First-principles data

compound & space group & system & theory & remark & result \\
\hline
α-gallium nitride & - & oxygen on the nitrogen site neighboring a nitrogen-site vacancy, spin magnetic moments of 0 and 1 μB in charge states +2 and +1, respectively, metastable in charge state +2 & r²SCAN & the pair isn't bound at some charges & mass-weighted displacement ΔQ between the charge states (+2/+1) 2.81 amu^½ Å; largest displacement of an atom between the charge states (+2/+1) 0.18 Å \\
amorphous In-Ga-Zn oxide (In:Ga:Zn = 1:4:1) & - & Ga atom (bonded to 4 O at 1.82 to 1.88 Å) (the 2nd highest in coupling of 3 such), defect-free, quenched sample 3 & HSE06 on r2SCAN geometries & such values missed their lab check; a learned potential made the glass & quadrupole coupling C_Q of ⁷¹Ga 20.6 MHz \\
ZrSiO4 (zirconium silicate) & I41/amd, #141 & aluminum on the silicon site neighboring nitrogen on the oxygen site, charge +3, spin 1/2, about C1 symmetry, nucleus: Zr with 8 O at 2.02 to 2.44 Å, 3.31 Å from the atom with the most spin & HSE06 & - & quadrupole coupling eQVzz/h of ⁹¹Zr -37.6 MHz; field-gradient asymmetry η 0.54; net spin on the atom (in its Voronoi cell) 0.016 electrons; net s spin on the atom (in its PAW sphere) 0.002 electrons; net p spin on the atom (in its PAW sphere) 0.002 electrons; net d spin on the atom (in its PAW sphere) 0.008 electrons \\
HfZrO4 (HZO) & Pc, #7 & fluorine on the oxygen site neighboring yttrium on the zirconium site, polar orthorhombic phase, Hf and Zr in alternate (001) planes, charge +1, spin 1/2, on the O site with 1 Hf and 2 Zr at a mean 2.11 Å, about C1 symmetry, nucleus: F with 1 Hf at 2.17 Å, 1 Y at 2.20 Å, 1 Zr at 2.27 Å and 1 O at 2.41 Å, part of the defect, 3.18 Å from the atom with the most spin & PBEsol on HSE06 geometries & a lower, rearranged state exists; in a test radical the isotropic part was over 25% off the all-electron value & isotropic ¹⁹F hyperfine coupling a 1.17 MHz; axial ¹⁹F hyperfine coupling b (A∥ = a + 2b) 1.43 MHz \\
sapphire (aluminum oxide) & - & sodium on the aluminum site, charge 0, spin 1, about C1 symmetry, nucleus: Na with 6 O at 2.04 to 2.24 Å, part of the defect, 2.1 Å from the atom with the most spin & DD-PBE0 on HSE06 geometries & - & quadrupole coupling eQVzz/h of ²³Na -5.94 MHz; net spin on the atom (in its Voronoi cell) 0.028 electrons \\
amorphous Ga-Zn oxide (Ga:Zn = 1:5) & - & O atom (neighbours Zn at 1.93 Å (which has 4 O), Zn at 1.97 Å (4 O), Zn at 2.02 Å (4 O), Zn at 2.05 Å (4 O)), defect-free, quenched sample 2, 1 eV broadening, energy scale calibrated to ZnO's measured peak & r2SCAN with half a core hole & not checked against measurements; a learned potential made the glass & peak cross-section of the O K-edge absorption (1st of 2 peaks) 1.36 Mb; peak cross-section of the O K-edge absorption (2nd of 2 peaks) 0.47 Mb \\
diamond-cubic germanium & Fd-3m, #227 & carbon-vacancy complex, at the measured lattice, charge -1, spin 1/2, about Cs symmetry, nucleus: Ge with 4 Ge at 2.45 Å, 6.42 Å from the atom with the most spin, mean of 2 alike & PBEsol on HSE06 geometries & sensitive to the k-mesh & net spin on the atom (in its Voronoi cell) 0.010 electrons \\
a shorted capacitor of wurtzite Zn0.67Mg0.33O (0001) between N-ended ZrN(111) electrodes & - & 8 cation planes thick, ordered alloy with zigzag chains of the rarer cation, rock-salt ZrN strained to fit the film, abrupt single-domain model & PBEsol with a finer k-mesh on r2SCAN+rVV10 geometries & the same calculation in r2SCAN+rVV10 missed its lab check; an electrode reconstructed; a band edge is near the Fermi level in r2SCAN+rVV10, so carriers may spill into the film; includes any change in the interface's bonding & change in the electron barrier on polarization switching (pointing away from the electrode minus toward it) 0.57 eV \\
amorphous multicomponent oxide with In, Ga and Zn cations in a mole ratio of 4:1:1 & - & In atom (bonded to 5 O; 3.87 Å from the defect) at interstitial H (charge +1; as a hydroxyl; nearest metals Zn at 2.3 Å, Ga at 2.5 Å, In at 2.6 Å, In at 3.4 Å and In at 3.4 Å) & LAK on r2SCAN geometries & such values missed their lab check, which had only other elements; a learned potential made the glass; includes a lasting rearrangement of the glass & quadrupole coupling C_Q of ¹¹⁵In 188 MHz \\
glassy GeS2 & - & reaction Ge-S + NH3 → Ge-NH2 + H-S of one molecule with one Ge-S bond, one scissile bond of 2.15 Å selected for a low-lying transition state, with 3 S around the target Ge and 2 Ge around the leaving S, whose other bond is at 105° to it & PBE0-D3(BJ) on r2SCAN+rVV10 geometries & a learned potential made the glass; the highest of 2 saddles & calculated gap of the cell at Γ (at the transition state) 3.01 eV \\
low-k organosilicate glass (SiCOH) with a 1:1 CH3:Si ratio (Si22C22O33H66 supercell) & - & reaction Si-O + CH3OH → Si-OCH3 + H-O of one molecule with one Si-O bond, at the bond giving the lowest saddle point located & PBE0-D3(BJ) on r2SCAN+rVV10 geometries & barely checked against measurements; the glass is a bond-switching model; probably about 0.2 eV too low, to judge by coupled cluster on molecules & activation barrier (from the molecule's lowest state beside the bond) 1.58 eV \\
aqueous-phase oxidation of AlCl2(H2O)-PH2 (a model cluster for AlP) with Br2 at the Al-P bond & - & reactants plus 3 explicit H2O, etchant conc. 1 M, multistep oxidative route & ωB97M-V/C-PCM//B3LYP-D4 & this method missed its lab check; the change with temperature is unreliable; rough, as its top isn't a saddle; the metal has fewer neighbors than in many solids, so may react far more easily than its film; the metal may hold too few waters; ωB97M-V's barriers on metals are below measured ones & log10 of the Eyring rate per bond in s⁻¹ (80 °C, 1 mol/L of etchant) 12.1 \\
TiN(111) terminated by a full O layer occupying the next N lattice sites, with one O in three bearing H & - & reaction O-H* + WF6 → O-WF5* + HF (first ligand exchange), slab model with a 0.93 nm² lateral cell & RPBE//r2SCAN+rVV10 & not checked against measurements & adsorption energy before reaction (negative if bound) -0.23 eV; reaction energy (from the separated reactants to the separated products) 0.69 eV; reaction energy (from the separated reactants to the adsorbed products, before desorption) 0.54 eV; desorption energy of the gaseous product 0.14 eV \\
lone zinc atom on a free-standing one-layer 1T-PtS2 membrane with one missing S atom in the top face & - & at its adsorption site for approach from above & r2SCAN+rVV10 & - & Bader charge of Zn 0.68 e; Hirshfeld moment of Zn 0.12 μB; net spin moment 2 μB; shortest Zn-Pt distance 2.46 Å \\
a-InGaO (In:Ga = 2:1) & - & O atom (bonded to 2 In and 2 Ga at 1.88 to 2.41 Å), quenched structure 5, no defects & HSE06 on r2SCAN geometries & such values missed their lab check; a learned potential made the glass & quadrupole coupling C_Q of ¹⁷O 2.36 MHz \\
monoclinic HfO2(001) after amination, bearing bridging NH2 at 3.8 nm⁻² and bridging OH at 3.8 nm⁻² & - & band of the antisymmetric Hf-O stretch of OH bonded to two Hf (4 modes per cell), computational cell 1.1 nm² in area & r2SCAN+rVV10 & less sure, as it couples to atoms that were held & share of the named motion in the band 79 % \\